Simulation summary

HSE06 run on Ti4GaC2P (space group P-6m2) finished: calculated VBM–CBM gap = 0.0 eV
HSE06 run on chalcopyrite ZnSnN₂ (space group I-42d) finished: calculated minimum direct energy gap = 1.179 eV
HSE06 run on ordered AlP₀.₅Sb₀.₅ (space group R-3m) (remark: doubtful) finished: ⟨v_F⟩ = 10.30 10⁵ m/s
PET-OMAD-S (machine-learned potential) run on CaAl₂As₂ (space group R-3m) (remark: without LO-TO splitting) finished: highest optical phonon frequency at Γ = 409 cm^-1
PBEsol run on Na₃Sr₃AsSb₂ (space group P-62m) finished: elastic stiffness c13 = 18.78 GPa, elastic stiffness c33 = 69.12 GPa, elastic stiffness c44 = 27.24 GPa, ν_H = 0.205, polycrystalline longitudinal sound velocity = 4.014 km/s, transverse elastic wave velocity in the polycrystal = 2.444 km/s
rev-vdW-DF2 run on Sr2PdSn3 (space group Cm) finished: mean atomic volume = 29 Å3/atom
PBEsol run on CdPb₃SSeTe₂ (space group Cm) (remark: without LO-TO splitting) finished: highest optical phonon frequency at Γ = 221 cm^-1
r2SCAN run on Al₇P₂As₃Sb₂ (space group R3m) finished: enthalpy of formation = -0.5 eV atom⁻¹
AM05 run on Nb₅In (space group P4/mmm), +3.6% (001) biaxial strain finished: mean density of states in a window of roughly ±0.2 eV centred on E_F = 0.756 states/eV per atom, strain energy per atom = 36.61 meV atom⁻¹, mean biaxial stress (tension positive) = 8.986 GPa
rSCAN run on CaAuRuSi2 (space group I-4m2) finished: mean density of states in a window of roughly ±0.2 eV centred on E_F = 0.475 states/eV per atom
r2SCAN run on La₈AgAuAl₂ (space group I4/mmm) finished: mean atomic volume = 30 Å3/atom
SevenNet-l3i5+D3(BJ) (machine-learned potential) run on AlS (space group Fmm2) finished: softest optical mode frequency at q = 0 (negative if unstable) = 71.85 cm^-1